DFT results

At the PBE+SOC level, cubic ZnTi3 (Pm-3m) shows a density of electronic states g(E) within roughly 0.2 eV on either side of the Fermi level of 1.081 states/eV per atom.